DFT results

amorphous InGaZnO4, In atom (neighbours O at 2.00, 2.07, 2.09 and 2.16 Å; nearest metal Zn at 3.13 Å; 2.24 Å from the defect) at an O vacancy (charge +2; the missing O was bonded to 2 In and 1 Zn; nearest metals Zn at 2.1 Å, In at 2.2 Å, In at 2.4 Å, Ga at 3.1 Å and Ga at 3.4 Å) by LAK ΔSCF on r²SCAN geometries (remark: not checked against measurements; a learned potential made the glass; without the cell's charged background, about 0.2 eV higher per unit of positive charge) → In 3d chemical shift in binding energy, referenced to the average of all In sites in the defect-free film 0.39 eV